reaction Ru(MeCp)2* → Ru(cyclo[C(CH2)CHCHCHCH])(MeCp)* + H* on Ru(0001) precovered with 7.5 CO per nm², slab area 1.59 × 10⁻¹⁴ cm² per cell by r²SCAN+rVV10//rev-vdW-DF2 (remark: the same calculation in rev-vdW-DF2 missed its lab check on clean surfaces' barriers; any barrier to entering the layer is left out) -> ETS − E(gas-phase reactant) -1.65 eV
N2H4(ads) → NH2NH(ads) + H(ads) on Rh(211) at a Cl precoverage of 5.6 nm⁻², slab area 1.07 × 10⁻¹⁴ cm² per cell by optB88-vdW//rev-vdW-DF2 (remark: the same calculation in rev-vdW-DF2 missed its lab check on clean surfaces' barriers; the layer rearranges into a higher form than its reference, and a lower one may exist; any barrier to entering the layer is left out) -> ETS − E(gas-phase reactant) -0.76 eV
reaction MoCp2Cl2* → Mo(cyclo[CCHCHCHCH])CpCl2* + H* on Mo(110) precovered with 3.4 C2H5 per nm², slab area 1.75 × 10⁻¹⁴ cm² per cell by rev-vdW-DF2 (remark: this method missed its lab check on clean surfaces' barriers; any barrier to entering the layer is left out; further bonds break past the saddle) -> ETS − E(gas-phase reactant) -2.34 eV